* (001) facet of monoclinic-phase HfO2, fluorinated to 7.6 bridging F per nm², C atom (bonded to 3 H and N; one of 4 alike) of intact adsorbed SiMe2(NMe2)2, θ = 0.95 nm⁻²: PBEsol ΔSCF on r²SCAN+rVV10 geometries (remark: not checked against measurements; one of several forms of this termination; the surface is metastable, as it has a lower form) core-level C 1s binding-energy shift (relative to C bonded to 3 H and N in gaseous SiMe2(NMe2)2) 0.23 eV
* α-cristobalite SiO2(101) with OSiMe3 and OH coverages of 2.4 and 2.4 nm⁻², C atom (in a molecule with no bond to the surface; bonded to 2 O and C) of intact adsorbed tBuCOOH, θ = 0.61 nm⁻²: HSE06 ΔSCF on r²SCAN+rVV10 geometries (remark: not checked against measurements; one of several forms of this termination; at best metastable, as a reacted form is lower) core-level C 1s binding-energy shift (relative to C bonded to 2 O and C in gaseous tBuCOOH) -0.86 eV
* amorphous Al2O3 surface at a coverage of 7.2 OH per nm², C atom (bonded to 2 H, N and C; one of 2 alike) of intact adsorbed SiH3(NEt2), θ = 0.90 nm⁻²: HSE06 ΔSCF on r²SCAN+rVV10 geometries (remark: not checked against measurements; one small patch, and a learned potential made the glass; the surface is metastable, as it has a lower form) core-level C 1s binding-energy shift (relative to C bonded to 2 H, N and C in gaseous SiH3(NEt2)) -0.19 eV